DFT results

| Crystal | Symmetry | System | Theory | Result |
|---|---|---|---|---|
| RuYNaH6 | No. 216 | (111) biaxial strain, ε = -0.8% | HSE06 | calculated minimum direct band gap 4.011 eV |
| BiIn2NaI6 | No. 146 | - | HISS | calculated minimum direct band gap 2.893 eV; reciprocal of the direction-averaged inverse hole effective mass 2.919 m_e; VRH shear modulus G 3.09 GPa; VRH-averaged elastic modulus E 8.54 GPa; elastic tensor component C11 18.20 GPa; elastic tensor component C12 13.76 GPa |
| SiH | No. 166 | - | r2SCAN+D3(BJ) | calculated minimum direct band gap 2.578 eV |
| ScCsGeBr6 | No. 149 | [11-20]–[0001] shear strain: +1.5% | HISS+SOC | calculated minimum direct band gap 4.295 eV |
| RbAuSeTe2 | C2/c | - | r2SCANh | calculated minimum direct band gap 1.402 eV |
| PtRb2F6 | No. 225 | - | HSE06@PBE | calculated minimum direct band gap 4.892 eV |
| TlCaSbBr2Cl4 | No. 5 | uniaxial [001] strain of +3%, laterally clamped | DD-r2SCANH | calculated minimum direct band gap 4.993 eV |
| MgSr5O6 | No. 12 | (100) biaxial strain, ε = +3% | RS-DDH | calculated minimum direct band gap 5.636 eV |
| PtNa2Se2 | No. 36 | [010] axis strained uniaxially by -1.2% | HSE06 | calculated minimum direct band gap 2.405 eV; energy relative to the unstrained structure 0.338 meV per atom; longitudinal stress in uniaxial tension (+) or compression (−) -0.406 GPa |
| PbTlTeBr | No. 160 | - | vdW-DF-cx | calculated minimum direct band gap 0.869 eV |
| Ba2NF | No. 166 | (0001) biaxial strain, ε = +0.8% | optB88-vdW | calculated minimum direct band gap 0.954 eV |
| GeTiO4 | No. 9 | - | HSE06 | calculated minimum direct band gap 6.285 eV |